First-principles data

BaO6W2 (space group Cmcm); HSE06; atomic volume 13.9 Å³ per atom